Computed values

| formula | symmetry | system | theory | remark | result |
|---|---|---|---|---|---|
| Hf₂Zr₂MoWIr₂ | P-4m2 | - | RPA@r2SCAN | - | energy of mixing from HfZrMoIr and HfZrWIr in the F-43m structure -3.947 meV/atom |
| CaIrSn₃ (100) | I4mm | 7.1 Å slab | hybrid DFT (HSE06) | doubtful: it includes the strain energy of another functional's geometry | surface energy 0.76 J/m² |
| YRhZn | P31m | neutral Rh-on-Y antisite, 27-atom cell, from the pure elements | r2SCAN+SOC | doubtful: it includes the strain energy of another functional's geometry | formation energy 2.47 eV |
| CaNiGa2 | Cmcm | (001) surface, 6.9 Å film | hybrid DFT (HSE06) | - | calculated band gap 0.00 eV |
| GdPdCd | P-62m | - | DFT (r2SCAN) | doubtful: it includes the strain energy of another functional's geometry | formation energy -0.68 eV per atom |
| MgYNi₂Ga₂ (11-20) | P-3m1 | 4.2 Å slab | SevenNet-l3i5 (machine-learned potential) | - | surface energy 0.92 J/m² |
| DyAgSn (10-10) | P6₃mc | 4.1 Å slab | DFT-PBEsol | - | calculated band gap 0.00 eV |
| YbHg | Pm-3m | scandium-for-ytterbium substitution, 1 out of 16 | BEEF-vdW | - | density of states within about 0.4 eV of the Fermi level 0.533 states/eV per atom |
| Hf2TiCrC4 | C2/m | - | DFT (r2SCAN) | - | bulk modulus 241 GPa |
| MgNbPd6 | P4/mmm | Mo substituting for Nb, 1 in 4 | r2SCAN+SOC | doubtful: it includes the strain energy of another functional's geometry | substitution energy 1.75 eV |
| RuIr₂Co | I-4m2 | manganese-for-iridium substitution (site 1 of 2), 1 out of 16 | mBEEF | - | density of states within about 0.4 eV of the Fermi level 0.966 states/eV per atom; spin polarisation near the Fermi level 2.78 %; largest spin moment on one atom 3.092 μB |
| HfNb₂Sn | P2₁/m | - | DFT-PBEsol | - | density of states within about 0.2 eV of the Fermi level 0.847 states/eV per atom |
| ScAlO₃ (010) | P2₁/m | 8.1 Å slab | HSE12s | - | ionization potential 6.53 eV |
| La₃RhIn₃Sn₂ | P31m | neutral interstitial helium, 27-atom simulation cell | GAM | - | density of states within about 0.4 eV of the Fermi level 0.635 states/eV per atom |
| Ti₈ZnSb₂ | C2/m | - | MACE-MPA-0 (machine-learned potential) | - | volume 17.6 Å³ per atom |
| MgPtAs (110) | F-43m | 8.6 Å slab | r2SCAN+SOC | doubtful: it includes the strain energy of another functional's geometry | surface energy 0.93 J/m² |